Calculated properties

A neutral Mg-on-Pt antisite (next to 2 Mg and 10 Pt) in MgPt3 (space group Cmmm) (32-atom cell, Pt-rich) was studied in DFT-r2SCAN, where its ΔEf equals 1.0 eV. monoclinic Rh9Sc2La (space group C2/m) was studied in WC, where its electronic DOS in a window of about ±0.4 eV centered on the Fermi energy equals 1.028 states/eV per atom. In substituting for Cd in Rb2CdZnF6 (space group Fm-3m) (1 in 4) was studied in DFT-r2SCAN, where its total spin magnetic moment of the cell equals 0.925 μ_B and its maximum atom-resolved spin moment equals 0.393 μ_B. Antimony at the phosphorus position (Sb_P) (site 2 of 2) in hexagonal calcium monophosphide (space group P-62m) (1 in 36) was studied in DFT-HSE06, where its lattice parameter along the a axis equals 7.667 angstrom, its unit-cell parameter c equals 5.731 angstrom, its mean separation between the doped site and its nearest neighbour (NN) equals 2.579 angstrom and its lattice volume change on a per-atom basis equals 0.952 %. Within DFT-r2SCAN, indium at the gallium position (In_Ga) in tetragonal GaCu2La2 (space group P4/mbm) (1 in 6) is found to have an electronic DOS in a window of about ±0.4 eV centered on the Fermi energy of 0.686 states/eV per atom. triclinic Cu4Ag4Pt5Ru (space group P1) was studied in DFT-HSE06, where its calculated bandgap equals 0.0 eV. Within DFT-HSE06, monoclinic Sn3Al2Zn3N8 (space group Pm) is found to have an electronic DOS in a window of about ±0.4 eV centered on the Fermi energy of 0.074 states/eV per atom. monoclinic MgKSbBr2Cl4 (space group C2) was studied in DFT-HSE06, where its mean Cl–neighbor distance (2 nearest neighbors) equals 2.592 angstrom and its mean Br–neighbor distance (2 nearest neighbors) equals 2.751 angstrom. Lead at the antimony position (Pb_Sb) (site 1 of 2) in tetragonal Ca8Sb5Te (space group I-4) (1 in 10) was studied in DFT (LDA) (remark: doubtful: it includes the strain energy of another functional's geometry), where its ΔE_sub equals 1.5 eV. A neutral gold antisite on the silver site (Au_Ag) in tetragonal AgAuMg2 (space group P4/mmm) (32-atom cell) was studied in DFT-HSE06, where its electronic DOS in a window of about ±0.4 eV centered on the Fermi energy equals 0.246 states/eV per atom. triclinic Co3MoSi3Ge (space group P1) was studied in rMS-RPBEl (remark: doubtful: it includes the strain energy of another functional's geometry), where its enthalpy of mixing ΔH_mix from the R3 end members MoCo3Si4 and MoCo3Ge4 equals 21.22 meV atom⁻¹. Within HISS, the (11-20) surface of rhombohedral Sc4C2F (space group R-3m) (4.9 Å film) is found to have a workfunction of 3.1 eV. Within DFT-HSE06, rhodium at the cobalt position (Rh_Co) in a sheet of AlCoCl6 (1 in 4) is found to have a conduction band minimum below the vacuum level of 4.9 eV. Within r2SCAN+rVV10, a neutral vacancy on the iodine sublattice (V_I) in orthorhombic SrKBrI2 (space group Cmcm) (30-atom cell) is found to have a total spin magnetic moment of the cell of 1 μ_B and a maximum atom-resolved spin moment of 0.064 μ_B. Palladium at the selenium position (Pd_Se) (site 3 of 3) in monoclinic hafnium triselenide (space group P21/m) (1 in 24) was studied in GW (G₀W₀@r2SCAN), where its calculated largest spacing between adjacent energy levels near the Fermi level equals 1.033 eV and its calculated electronic gap between occupied and empty levels equals 1.033 eV. As measured, undoped HfSe3 (ZrSe3 type, P21/m) has an optical gap of 1.02 eV (diffuse reflectance spectroscopy). A neutral Pd vacancy (site 2 of 4) in Y2TiPd9 (space group P4/mmm) (24-atom cell) was studied in DFT-HSE06, where its electronic DOS in a window of about ±0.4 eV centered on the Fermi energy equals 0.243 states/eV per atom. monoclinic TaZr3Se8 (space group C2/m) was studied in r2SCAN+D3(BJ)-ATM, where its mean atomic volume equals 25 Å³ per atom. Within r2SCAN+SOC, the (10-10) surface of SrAu2AgZn2 (space group P-3m1) (3.9 Å film) (remark: doubtful: it includes the strain energy of another functional's geometry) is found to have a specific surface energy of 1.0 J/m2. Iodine at the tellurium position (I_Te) (4-fold site) in rhombohedral Ir3Te8 (1 in 32) was studied in optB88-vdW, where its electronic DOS in a window of about ±0.4 eV centered on the Fermi energy equals 0.278 states/eV per atom. Within DFT-PBEsol, tetragonal Pd9MnHf2 (space group P4/mmm) is found to have an electronic DOS in a window of about ±0.4 eV centered on the Fermi energy of 0.493 states/eV per atom, a spin polarization ratio near the Fermi energy of 15.80 % and a maximum atom-resolved spin moment of 4.015 μ_B. rhombohedral In2NiGeO6 (space group R3) was studied in DFT-r2SCAN, where its maximum atom-resolved spin moment equals 1.681 μ_B. Within DFT-HSE06, triclinic CdSb6S8I4 (space group P-1) is found to have a calculated largest spacing between adjacent energy levels near the Fermi level of 2.084 eV and a calculated electronic gap between occupied and empty levels of 2.084 eV. Within DFT-HSE06, a thin (0001)-oriented layer of dihafnium selenide (about 12 Å thick) is found to have a calculated bandgap of 0.0 eV. Within r2SCAN+SOC, gallium at the silicon position (Ga_Si) in trigonal Mo4W2C5Si (space group P3m1) (1 in 4) is found to have an electronic DOS in a window of about ±0.4 eV centered on the Fermi energy of 0.342 states/eV per atom.